When FrRbVS3 (C2/m) is calculated with r2SCAN+rVV10, the volume per atom is 31.8 Å3/atom. We ran DFT (r2SCAN) on PdSSc2 (#63) and found that its volume per atom is 18.4 Å3/atom. We ran DFT (r2SCAN) on Ba2Ga6O11 (#58) and found that its volume per atom is 13.6 Å3/atom. We ran DFT (r2SCAN) on Al2GaZn (#194) and found that its volume per atom is 15.8 Å3/atom.